Calculated properties

* Sn3Th3Sr2C (0001) (P63/mcm), another cut: r2SCAN surface energy 0.90 J/m²
* Hf2GeSeS4 (11-20) (P3m1): r2SCAN surface energy 0.74 J/m²
* TaSbO5 (011) (P21/c): r2SCAN surface energy 1.19 J/m²
* Ga2Ni (211) (Im-3m), no spin: r2SCAN surface energy 1.14 J/m²
* GeV2O5 (100) (Cmcm): r2SCAN surface energy 1.01 J/m²
* La4Te3S3 (Pmc21), (012) surface: r2SCAN+rVV10 (remark: may be polar) surface energy 0.70 J/m²
* InNi2Nd2 (107) (I41/amd), no spin: r2SCAN surface energy 1.12 J/m²
* ScMnCo (Imma), (121) surface: r2SCAN surface energy 1.82 J/m²
* KMg2V4Si8O24 (C2/m), (001) surface: r2SCAN surface energy 0.03 J/m²
* Th3Sc8Cs3Se16 (0001) (R-3m): PBEsol surface energy 0.28 J/m²
* Ta2AgNaO6 (110) (C2/m): r2SCAN surface energy 0.63 J/m²
* MgTlLi2SbSe4 (010) (Cm): r2SCAN+rVV10 surface energy 0.53 J/m²
* Sn7Ge24MoTe32 (10-11) (R3m): r2SCAN+rVV10 surface energy 0.37 J/m²
* WTa6TiP8 (023) (Cmm2): r2SCAN surface energy 2.42 J/m²
* InNi3N (210) (Pm-3m), no spin: r2SCAN+rVV10 surface energy 1.89 J/m²
* MoB2 (001) (C2/m): r2SCAN surface energy 1.08 J/m²